First-principles data

YAm2TaO6 (P21/c) by r2SCAN shifted to the HSE06 gap => calculated onset energy in excess of the band gap Eg 0.13 eV, photon energy hν at the 10 per micron onset of direct absorption 1.95 eV, direct optical absorption coefficient α at λ = 589 nm 19 per μm, ideal solar cell efficiency η (thickness L = 0.5 μm, direct absorption) 25.4 %
tetragonal CsPbI₂F (P4/mmm, no. 123) by r2SCAN shifted to the HSE06 gap+SOC => calculated onset energy in excess of the band gap Eg 0.07 eV, photon energy hν at the 10 per micron onset of direct absorption 2.40 eV, direct optical absorption coefficient α at λ = 589 nm 5.9 per μm, ideal solar cell efficiency η (thickness L = 0.5 μm, direct absorption) 30.0 %